Within DFT-r2SCAN, tin germanide (SnGe9) in Imm2, #44 is found to have a ΔE_f of 0.02 eV/atom. hexagonal iron germanide was studied in DFT-r2SCAN (remark: doubtful), where its ΔE_f equals 0.00 eV/atom. Within SevenNet-0+D3(BJ) (machine-learned potential), sodium niobium sulfide (NaNbS3) in R3c, #161 is found to have a ΔE_f of -0.98 eV/atom. Ni2OSe in R-3m, #166 was studied in DFT-PBEsol, where its ΔE_f equals -0.30 eV/atom. Within DFT-PBE, SmCr4Al8 in I4/mmm is found to have a ΔE_f of -0.20 eV/atom. ZnNiSSe in Cm, #8 was studied in DFT-PBEsol (remark: doubtful: it includes the strain energy of another functional's geometry), where its ΔE_f equals -0.37 eV/atom. Sn2TaS4Se2 in P-3m1, #164 was studied in SCAN (remark: doubtful: it includes the strain energy of another functional's geometry), where its ΔE_f equals -0.57 eV/atom. Within DFT-r2SCAN, NbZrPbBaO6 in P4mm, #99 (remark: doubtful: it includes the strain energy of another functional's geometry) is found to have a ΔE_f of -2.86 eV/atom.